DFT (PBEsol) predicts that a neutral N vacancy (next to 3 Ge) in SnGe5N8 in I-4 (28-atom cell) has a calculated widest gap near the Fermi level of 0.509 eV and a calculated gap between filled and empty levels of 0.000 eV.
GAM predicts that BaNi2SnSb in P4/nmm has a density of states within about 0.4 eV of the Fermi level of 0.708 states/eV per atom.